Calculated properties

Bi substituting for Ca in CaTi2O4 (Cmcm) (1 in 6) was studied in r²SCAN, where its DOS within ~0.4 eV of EF equals 0.434 states/eV per atom. Within WC, Ru at the Zr position in ZrGeO4 (C2/c, no. 15) (1 in every 4 substituted) (remark: doubtful: it includes the strain energy of another functional's geometry) is found to have a substitution energy E_sub of 10.25 eV. Within SCAN+rVV10, Ca2Rh6B (Fm-3m, no. 225) is found to have a DOS within ~0.4 eV of EF of 0.732 states/eV per atom. Within WC, MgZrSb (100) (P4/nmm, no. 129) (slab thickness = 10.8 Å) is found to have a DOS within ~0.2 eV of EF of 0.511 states/eV per atom. HfNiSi3 (010) (Cmmm, no. 65) (slab thickness = 10.1 Å) was studied in r²SCAN, where its calculated electronic band gap equals 0.00 eV. A neutral Se vacancy (next to 1 Hf and 2 Ti) in a sheet of HfTiVSe6 (supercell of 27 atoms) was studied in PBEsol, where its work function Φ equals 5.15 eV. Hf2Nb2CoNiGe4 (Cm) was studied in r²SCAN, where its mean atomic volume equals 15.6 A^3/atom. K2MnH6 (Fm-3m) was studied in r²SCAN, where its calculated electronic band gap equals 3.54 eV. Within PBEsol+DMFT, As at the In position in Ti2InN MAX phase (doped with 25% arsenic) is found to have a largest paramagnetic-state d-shell local moment at long times of 0.146 Bohr magnetons and a largest instantaneous d-shell moment m_inst of 1.567 Bohr magnetons. Within MS1, alpha-WP2 is found to have a DOS within ~0.4 eV of EF of 0.303 states/eV per atom. Within HSE06, Sb at the Ge position in Ba4GeP (Fddd, no. 70) (1 in every 4 substituted) is found to have a DOS within ~0.4 eV of EF of 0.473 states/eV per atom. Within r²SCAN, CaPd2NiGa4 (R-3m, no. 166) is found to have a bulk modulus K of 87 GPa. Within LDA, Ca2PtP (Amm2, no. 38) (remark: doubtful: it includes the strain energy of another functional's geometry) is found to have a ΔEf of -1.05 eV per atom. A neutral Sb-on-As antisite defect (next to 1 Al and 3 Ga) in Ga2Al2AsSb3 (Pm, no. 6) (supercell of 32 atoms) was studied in r²SCAN, where its mean radial shift ⟨Δr⟩ of the defect's first neighbours (negative if inward) equals 0.129 Å and its greatest distance moved by any host atom equals 0.155 Å. Within PBEsol, the (110) surface of VPd (Pnma) (9.8 Å film) (remark: doubtful) is found to have a DOS within ~0.2 eV of EF of 1.153 states/eV per atom, a spin polarization near the Fermi level of 2.29 % and a largest local magnetic moment (spin contribution) of 1.761 Bohr magnetons. Within PBEsol, CaNi2In2 (C2/m, no. 12) is found to have a mean atomic volume of 19.6 A^3/atom. Within r²SCAN, neutral C in an interstitial position in Mg3Y3IrZn2 (P31m, no. 157) (27-atom supercell, referenced to the pure elements) is found to have an E_form of 0.10 eV. A neutral O vacancy (next to 3 Mg and 1 Sn) in Mg2Sn2GeO8 (C2/m, no. 12) (supercell of 26 atoms) was studied in HSE06, where its mean radial shift ⟨Δr⟩ of the defect's first neighbours (negative if inward) equals 0.012 Å and its greatest distance moved by any host atom equals 0.374 Å. Within PBEsol, La2PtPd2 (001) (Immm, no. 71) (slab thickness = 12.1 Å) is found to have a DOS within ~0.2 eV of EF of 0.692 states/eV per atom. Within r²SCAN, the (100) surface of Cu2InAlTe4 (I-4) (6.1 Å film) is found to have a VBM depth below vacuum of 4.98 eV. Within PBEsol, LaCuNiGe2 (I-4m2, no. 119) is found to have a DOS within ~0.2 eV of EF of 0.447 states/eV per atom. Within PBEsol, NaMoF6 (001) (Fm-3m, no. 225) (slab thickness = 12.6 Å) is found to have a DOS within ~0.2 eV of EF of 0.921 states/eV per atom, a spin polarization near the Fermi level of 99.94 % and a largest local magnetic moment (spin contribution) of 0.648 Bohr magnetons. A neutral Cd vacancy in Mg2CdTeO6 (R3, no. 146) (40-atom supercell, referenced to the pure elements) was studied in HSE06 (remark: doubtful: it includes the strain energy of another functional's geometry), where its E_form equals 6.37 eV. MoZnInF6 (11-20) (P312, no. 149) (slab thickness = 11.0 Å) was studied in r²SCAN, where its CBM depth below vacuum equals 3.51 eV. Within rVV10, GaAl2Te3 (C2/m, no. 12) is found to have a softest optical mode frequency at q = 0 (negative if unstable) of 41.31 cm^-1. Cl at the B position in Nb3Ru5B2 (P4/mbm, no. 127) (1 in every 8 substituted) was studied in PBEsol, where its DOS within ~0.4 eV of EF equals 0.454 states/eV per atom. Within optB88-vdW, a neutral S vacancy (next to 1 Hf, 1 Sn and 1 Zr) in HfZrSn2S8 (C2/m, no. 12) (24-atom supercell, referenced to the pure elements) is found to have an E_form of 1.81 eV. Within AM05, a neutral Zn vacancy in ZnTiO3 (P-1, no. 2) (supercell of 30 atoms) is found to have a total magnetic moment per cell of 2 Bohr magnetons and a largest local magnetic moment (spin contribution) of 0.681 Bohr magnetons. Sn substituting for Ge in ZnGeAs2 (P-4m2) (1 in 8) was studied in HSE06, where its substitution energy E_sub equals -0.19 eV. Within r2SCAN+rVV10, Mg5Ta4 (I4/mmm) is found to have a DOS within ~0.4 eV of EF of 0.526 states/eV per atom. Within PET-OMat-S (machine-learned potential), Zn at the Ru position in L21 NbRu2Al (1 in every 16 substituted) is found to have a substitution energy E_sub of 1.70 eV. Within PBEsol, Mn substituting for Fe in NaLa2FeO6 (R-3) (1 in 4) is found to have a total magnetic moment per cell of 11 Bohr magnetons and a largest local magnetic moment (spin contribution) of 2.260 Bohr magnetons.